compound  symmetry  case  method  nearest-neighbour K–P distance, charge state 0 [Å]  off-centre displacement of the K atom at charge 0 [Å]  nearest-neighbour K–P distance, charge state -1 [Å]  off-centre displacement of the K atom at charge -1 [Å]  nearest-neighbour K–P distance, charge state -2 [Å]  off-centre displacement of the K atom at charge -2 [Å]
ordered Ga0.75Al0.25P  P-43m, no. 215  potassium-for-gallium substitution (K_Ga), ordered alloy  r²SCAN  2.77  0.71  2.75  0.81  2.81  0.68